crystal; space group; method; result
Cr₄ZnGaC₂ (chromium zinc gallium carbide); P6̄m2, #187; r²SCAN; "average Bader volume of Cr 10.0 Å³; average Bader volume of Zn 17.5 Å³; average Bader volume of Ga 17.8 Å³; average Bader volume of C 10.1 Å³"
Mg₂ScCl₆ (magnesium scandium chloride); P1̄, #2; r2SCAN+rVV10; "average Bader volume of Mg 5.4 Å³; average Bader volume of Sc 12.2 Å³; average Bader volume of Cl 30.0 Å³"
BaSr₂Au₈Sn₃ intermetallic; C2/m, #12; r²SCAN; "average Bader volume of Ba 25.5 Å³; average Bader volume of Sr 18.5 Å³; average Bader volume of Au 25.7 Å³; average Bader volume of Sn 22.4 Å³"
Pd₄Ag intermetallic; Immm, #71; r²SCAN; "average Bader volume of Pd 15.4 Å³; average Bader volume of Ag 15.1 Å³"
Rb₂AgTaTe₄ (rubidium silver tantalum telluride); Fddd, #70; r2SCAN+rVV10; "average Bader volume of Rb 30.5 Å³; average Bader volume of Ag 24.1 Å³; average Bader volume of Ta 18.4 Å³; average Bader volume of Te 49.1 Å³"
Pt3CuZn2; P4/mmm; r²SCAN; "average Bader volume of Pt 17.8 Å³; average Bader volume of Cu 10.2 Å³; average Bader volume of Zn 10.0 Å³"
AgPuBr₆ (silver plutonium bromide); C2/m, #12; r2SCAN+rVV10; "average Bader volume of Ag 18.2 Å³; average Bader volume of Pu 18.9 Å³; average Bader volume of Br 35.2 Å³"
BaSrZnAl intermetallic; R3m, #160; r2SCAN+rVV10; "average Bader volume of Ba 44.8 Å³; average Bader volume of Sr 40.0 Å³; average Bader volume of Zn 32.6 Å³; average Bader volume of Al 32.3 Å³"
HgGa₄P₄Se; R3m, #160; r²SCAN; "average Bader volume of Hg 24.8 Å³; average Bader volume of Ga 15.0 Å³; average Bader volume of P 26.0 Å³; average Bader volume of Se 27.9 Å³"
YCo₉Si₂ (yttrium cobalt silicide); I4₁/amd, #141; r²SCAN; "average Bader volume of Y 14.0 Å³; average Bader volume of Co 12.2 Å³; average Bader volume of Si 11.6 Å³"
Cr₉CoB₆ (chromium cobalt boride); I4/m, #87; r²SCAN; "average Bader volume of Cr 9.2 Å³; average Bader volume of Co 9.5 Å³; average Bader volume of B 9.0 Å³"
LaMgAuAl₂ intermetallic; Imm2, #44; r²SCAN; "average Bader volume of La 24.0 Å³; average Bader volume of Mg 6.7 Å³; average Bader volume of Au 37.3 Å³; average Bader volume of Al 21.3 Å³"